First-principles data

Au3Fe (C2/m) | EAM (force field) | volume per atom: 15.5 A^3/atom
HfNbTi2O8 (Cmm2) | GGA-PBEsol | a: 6.619 Å | b-axis length: 6.691 Å | cell length c: 6.079 Å | crystal density: 6.108 g cm⁻³ | mean nearest-neighbour (NN) spacing: 1.978 Å | minimum distance from O to its nearest neighbors: 1.935 Å